First-principles data

[GGA-PBE] AlN6Sc5 (space group C2/m), (100) face, slab thickness = 14.1 Å: ionisation energy = 3.2 eV
[GGA-PBEsol] C, P substituting for C in a sheet, 3.12% P: ionisation energy = 4.4 eV
[r2SCAN+D3(BJ)] ordered GaTe0.5Se0.5 (space group P63mc), two-dimensional crystal, layer count 4 (remark: doubtful): ionisation energy = 4.3 eV
[PW91] Sb2Te3, neutral Te vacancy (3-fold site) in a sheet, under -2% of biaxial strain in its plane, 45-atom cell: ionisation energy = 4.6 eV